Calculated properties

r²SCAN run on Ca0.75Ba0.25Al4 [I4/mmm, No. 139], chemically disordered alloy finished: mean nearest neighbour distances (Ba–Al) = 3.51 Å, mean nearest neighbour distances (Ca–Al) = 3.45 Å
r²SCAN run on ZnCu2SiSe2S2 [Fmm2, No. 42], (111)-oriented surface, outermost layer a half layer of Zn, subsurface S and, on the other side, outermost layer a half layer of Zn, subsurface Se finished: mean surface energy = 0.52 J/m², mean tensile surface stress averaged over directions = 0.0 N/m
r²SCAN+rVV10 run on CuGd2RbSe4 [Cmcm, No. 63], (100)-oriented surface, outermost layer CuGd2RbSe4, subsurface CuGd2RbSe4 finished: surface energy = 0.83 J/m²
HSE06 run on Au2Se3O10 [Cmc2_1, No. 36], Cu_i defect (remark: further charges may be stable) finished: transition level above valence band (+2/+1) = 1.19 eV, transition level below conduction band (+2/+1) = 1.48 eV
r²SCAN with HSE06 band edges run on Cs2BeF4 [P21/c], F vacancy, site 4e at 0.03 0.66 0.42 finished: transition level above valence band (+1/0) = 7.06 eV, transition level below conduction band (+1/0) = 1.47 eV, transition level above valence band (0/-1) = 8.35 eV, transition level below conduction band (0/-1) = 0.17 eV
r²SCAN with HSE06 band edges run on SrS2C2N2 [C2/c, No. 15], O_N defect, μ_i fixed by the host's decomposition phases finished: formation energy with Fermi level at valence band top (charge +1) = -0.68 eV, formation energy with Fermi level at valence band top (charge 0) = 1.76 eV, formation energy with Fermi level at valence band top (charge -1) = 5.10 eV
r²SCAN+rVV10 with HSE06 band edges run on InZnAsTe [R3m, No. 160], Sn_In defect, growth conditions giving the lowest defect formation energy finished: formation energy with Fermi level at valence band top (charge +1) = -0.45 eV, formation energy with Fermi level at valence band top (charge 0) = 0.56 eV
r²SCAN with HSE06 band edges run on Ba2LaTaO6 [C2/m], K on Ba's site, in the growth that favours it most finished: formation energy with Fermi level at valence band top (charge +1) = 0.40 eV, formation energy with Fermi level at valence band top (charge 0) = 1.21 eV, formation energy with Fermi level at valence band top (charge -1) = 2.12 eV
r²SCAN run on Ca3SeS2 [P-3m1, No. 164], (10-12)-oriented surface, outermost layer Ca3SeS2, subsurface Ca3SeS2 finished: outer atoms move out from slab middle (Ca) = -0.08 Å, outer atoms move out from slab middle (S) = -0.01 Å, outer atoms move out from slab middle (Se) = 0.12 Å
r²SCAN+rVV10 with HSE06 band edges run on BiAc2Rb3S6 [C2/m, No. 12], F_S defect, on the 8j site with fractional coordinates 0.23, 0.34, 0.71 finished: zero phonon line (hole capture at charge 0) = 2.46 eV, relaxation energy (hole capture at charge 0) = 1.13 eV, mean phonon energy (hole capture at charge 0) = 18 meV, lower bound on the Huang Rhys factor (hole capture at charge 0) = 63.2, classical barrier to nonradiative capture (hole capture at charge 0) = 0.39 eV, emission peak if radiative (hole capture at charge 0) = 1.32 eV
r²SCAN run on Hf5Si3 [P6_3/mcm, No. 193], (10-11)-oriented surface, outermost layer a half layer of Hf, subsurface Si finished: outer atoms move out from slab middle (Hf) = -0.26 Å
r²SCAN+rVV10 run on Sn2TiSe6 [C2/m, No. 12] finished: exfoliation energy = 17.1 meV/Å², exfoliation energy = 70 meV/atom, exfoliation energy from a better stacking = 17.7 meV/Å²